Q: What does r2SCAN with HSE06 band edges give for the point defect Ru<sub>La</sub> in hexagonal La<sub>2</sub>O<sub>3</sub> (#164) (remark: less sure for a partly filled d or f shell; r2SCAN misplaces the host's 4f levels; the host's gap may be too narrow)?
A: The transition level above valence band (-1/-2) is 3.74 eV, the transition level below conduction band (-1/-2) is 1.54 eV, the transition level above valence band (-2/-3) is 4.11 eV and the transition level below conduction band (-2/-3) is 1.17 eV.

Q: What does DD-r2SCAN give for the point defect Y<sub>i</sub> in diamond cubic Si (overall spin moment 2 μB when the defect charge is +1, 3 μB when it is 0) (remark: the spin is unsure)?
A: The transition level above valence band (+1/0) is 0.89 eV and the transition level below conduction band (+1/0) is 0.26 eV.

Q: What does HSE06 give for N on S's site in free-standing monolayer 1T-HfS2 (remark: a shallow level, mostly set by the cell's size; depends on the cell's size; such values missed their lab check)?
A: The transition level above valence band (0/-1) is 0.24 eV, the transition level below conduction band (0/-1) is 1.94 eV and the transition level relative to the vacuum level (0/-1) is -6.82 eV.

Q: What does DD-RSH-CAM give for the point defect Ru<sub>i</sub> in B4 OZn (remark: a lower state may be missing; less sure for a partly filled d or f shell; the host's gap may be too wide; this method missed its lab check)?
A: The transition level above valence band (+3/+2) is 1.93 eV and the transition level below conduction band (+3/+2) is 2.01 eV.

Q: What does r2SCAN with HSE06 band edges give for the point defect As<sub>O</sub> in α-Ga<sub>2</sub>O<sub>3</sub> (#167) (remark: an unsure finite-size correction; the host's gap may be too narrow; this method missed its lab check)?
A: The transition level above valence band (+5/+4) is 2.36 eV, the transition level below conduction band (+5/+4) is 2.28 eV, the transition level above valence band (+4/+3) is 2.67 eV, the transition level below conduction band (+4/+3) is 1.97 eV, the transition level above valence band (+3/+1) is 2.81 eV and the transition level below conduction band (+3/+1) is 1.83 eV.

Task: estimate the HISS result for Mn on Si's site in beta-Si3N4 (P63/m) (net spin 4 μB at charge -1 and 5 μB at charge -2) (remark: this method missed its lab check).
Answer: transition level above valence band (-1/-2) 3.12 eV and transition level below conduction band (-1/-2) 3.50 eV

Q: What does r²SCAN give for a H<sub>i</sub>-F<sub>O</sub> pair in monoclinic HfO<sub>2</sub> (#14) (O site, CN = 3 (Hf), d<sub>avg</sub> = 2.08 Å, M = 1 μB (q = +1), 0 μB (q = 0), metastable at q = 0) (remark: one charge is never the lowest (negative U); this method missed its lab check)?
A: The transition level above valence band (+1/0) is 4.56 eV and the transition level below conduction band (+1/0) is 0.02 eV.

Task: estimate the HSE06 result for Mn on Ga's site in wurtzite GaN (P63mc) (net spin 4 μB at charge 0 and 5 μB at charge -1).
Answer: transition level above valence band (0/-1) 1.61 eV and transition level below conduction band (0/-1) 1.60 eV
Experiment gives GaN (P63mc) a defect level above the valence band of 1.8 eV (for Mn, acceptor ionization energy) and a defect level below the conduction band of 1.9 eV (film, for Mn, acceptor, optical threshold, approximate, optical absorption).

Task: estimate the HSE06 result for free-standing 2H-MoS<sub>2</sub> monolayer with an adsorbed W atom (remark: the same atoms are lower as another defect; such values missed their lab check).
Answer: transition level above valence band (0/-1) 1.98 eV, transition level below conduction band (0/-1) 0.24 eV and transition level relative to the vacuum level (0/-1) -4.39 eV

Q: What does DD-RSH-CAM give for Sr on W's site in 2H-WS2 (P63/mmc) (remark: not converged with the cell's size; a lower state may be missing)?
A: The transition level above valence band (0/-1) is 0.10 eV, the transition level below conduction band (0/-1) is 1.52 eV, the transition level above valence band (-1/-2) is 0.86 eV and the transition level below conduction band (-1/-2) is 0.76 eV.

Task: estimate the dielectric-dependent range-separated hybrid r2SCAN result for Pb substituting for B in free-standing single-layer h-BN (remark: such values missed their lab check).
Answer: transition level above valence band (+1/0) 1.16 eV, transition level relative to the vacuum level (+1/0) -6.69 eV, transition level above valence band (0/-1) 3.30 eV and transition level relative to the vacuum level (0/-1) -4.54 eV

Q: What does HISS give for the point defect Ir<sub>Si</sub> in α-quartz O<sub>2</sub>Si (μ<sub>tot</sub>(q = -2) = 1 μB, μ<sub>tot</sub>(q = -3) = 2 μB, q = -2 in a metastable atomic configuration) (remark: the spin is unsure; an unsure charge correction; this method missed its lab check)?
A: The transition level above valence band (-2/-3) is 7.26 eV and the transition level below conduction band (-2/-3) is 1.71 eV.

Task: estimate the HSE06 result for the point defect Zn<sub>i</sub> in wurtzite CdS (remark: a lower state may be missing; a charge may not be stable; this method missed its lab check).
Answer: transition level above valence band (+2/+1) 1.89 eV, transition level below conduction band (+2/+1) 0.34 eV, transition level above valence band (+1/0) 2.00 eV and transition level below conduction band (+1/0) 0.22 eV

Task: estimate the r²SCAN result for the point defect O<sub>C</sub> in diamond (C) (lowest formation energy configuration for each q) (remark: the spin is unsure).
Answer: transition level above valence band (0/-1) 3.55 eV, pressure coefficient of the transition level's height above the valence band (0/-1) 4 meV/GPa and pressure coefficient of the transition level's depth below the conduction band (0/-1) 1 meV/GPa
Measurements on C60 (Fm-3m) find a defect level below the conduction band of 0.3 eV (film, for O, acceptor-like recombination centre).

Q: What does G₀W₀@r2SCAN + r2SCAN relaxation energies give for the point defect Ga<sub>Ta</sub> in ferroelectric LiO<sub>3</sub>Ta (#161) (remark: the carriers may be the host's own; a charge may not be stable; the host's gap is unsure; the carriers probably lie mostly on the host's atoms; a doubtful quasiparticle; not converged with the cell's size; not checked against measurements)?
A: The transition level above valence band (+4/+3) is 0.18 eV.

Task: estimate the HSE06 result for Se on O's site in InGaZnO4 (P2/m) (with its cations ordered, on the O site with 2 Ga + 2 Zn neighbours at a mean 2.03 Å, net spin 1 μB at charge +1 and 0 μB at charge 0, in a metastable form at charge 0) (remark: one charge is never the lowest (negative U)).
Answer: transition level above valence band (+1/0) 1.23 eV and transition level below conduction band (+1/0) 1.79 eV